First-principles data

We ran HSE06 (partly with r2SCAN force constants) + T-matrix and Boltzmann transport on the point defect Mg_Ga in ZnInGaO₄ [R3m, no. 160] (ordered structure, charge state -1, phonon-carrier scattering neglected, defect concentration 1×10²⁰ cm⁻³, directionally averaged) (remark: the same calculation in r2SCAN missed its lab check on dopants that give free carriers; the defect's scattering is probably a little low; the real, disordered material conducts heat much less well; probably a little high, from the phonon mesh) and found that its reduction in lattice thermal conductivity at 300 K is 4.1 % and its excess thermal resistivity at 300 K is 1.7 m K/kW.
When the gas-phase reaction SnH3(NMe2) → SnH2 + HNMe2 is calculated with CCSD(T)//PBE0-D3(BJ) (remark: not checked against measurements), the reaction enthalpy change, ΔH_rxn (298 K) is 64.0 kJ mol⁻¹.
When heavily doped InAs (F-43m) with 3.12% substitution of In by Ge ([Ge] = 5.6×10²⁰ cm⁻³) (non-SOC calculation, ordered array of charge-neutral dopants, undoped r2SCAN+rVV10 cell parameters) is calculated with LAK on r2SCAN geometries (remark: the same calculation in HSE06 missed its lab check; the sampled k-points may miss some valleys), the absorption-edge blueshift for the pristine host with as many added electrons and a uniform compensating background is 1.282 eV, the m*_opt (undoped host + jellium, same electron concentration) is 0.251 m₀ and the intraband plasma frequency of the pure host at equal electron doping with a homogeneous neutralizing background is 1.75 eV.
When the aqueous reaction H2O + Al(OH)2(OAlF2(H2O))(H2O) → AlF2(OH)(H2O) + Al(OH)3(H2O) (undissociated molecules at 1 mol/L in pure water, no explicit solvent) is calculated with DLPNO-CCSD(T)/CBS//B3LYP-D4 plus ωB97M-V/SMD solvation (remark: checked against only a few measurements), the ΔG at 25 °C is 34.4 kJ mol⁻¹.
We ran PW6B95-D3(BJ)//ωB97X-D3(BJ) on an intermediate formed when SiCl₄ undergoes gas-phase ligand exchange with AlH(CH₃)₂ to yield SiHCl₃ and Al(CH₃)₂Cl (spin multiplicity 1, containing both the breaking and the forming bonds) (remark: not checked against measurements) and found that its enthalpy minus the summed enthalpies of the isolated reactants, all at 298 K is -16.4 kJ mol⁻¹.
When H at the coincidence interface of Ru(0001) with Ti-terminated TiN(111) (most stable site, one solute atom per 1.01 nm², matched at 16:13 surface cells, rotated by 13.9°, TiN strained by 0.3% and 0.3%) is calculated with r2SCAN (remark: an idealized interface, with no sites tried inside the TiN), the distance from the H solute to the nearest Ru atom is 1.97 Å, the distance from the H solute to the nearest Ti atom is 2.14 Å, the Bader charge of solute H is -0.46 e and the Voronoi volume of the H solute is 9.3 Å³.
We ran r2SCAN+rVV10 on a free-standing (112) film of 8 cation layers cut from tetragonal (P42/nmc) ZrO2 (indexed on a 3.6 × 3.6 × 5.2 Å cell, with 1 × (3 O replaced by 2 N) on each face per 37 Å² cell) (remark: not checked against measurements; it may have no barrier to the lower form; only metastable) and found that its cation interlayer distance d_7,8, counted from the higher-vacuum-level face is 1.518 Å.
When the reaction Si-O + H2O → Si-OH + H-O of one molecule with one Si-O bond in non-crystalline MgSiO₃ (for cleavage of an individual 1.55 Å Si–O bond chosen for a low-lying transition state, target Si bearing 4 O, departing O shared by 1 Si and 1 Mg, bridging angle 151°) is calculated with transition-state theory on r2SCAN+rVV10 (remark: not checked against measurements; a learned potential made the glass; other bonds change too; may be several orders of magnitude too high; the search is unsure in glasses with a metal; includes the molecule's move from another atom, where it may react more easily; rough, as the saddle's unstable mode wasn't resolved; the attacked bond doesn't fully break; no tunnelling or back reaction), the log10(k/s⁻¹) at 25 °C, with the molecule already next to the bond is 5.2.